monoclinic HfO$_{2}$ (No. 14), S-for-O substitution next to a Mg-for-Hf substitution (S$_{O}$–Mg$_{Hf}$), charge -1, spin 1/2, on the O site with 3 Hf at a mean 2.08 Å, about C1 symmetry, nucleus: Hf with 6 O at 2.09 to 2.22 Å and 1 S at 2.47 Å, 2.47 Å from the atom with the most spin by DD-PBE0 on HSE06 geometries (remark: this charge is never the stable one; the isotropic part lacks core polarization) → Hf-177 isotropic HFCC -14.2 MHz, axial part (A∥ − A$_{iso}$)/2 of the ¹⁷⁷Hf hyperfine tensor -0.58 MHz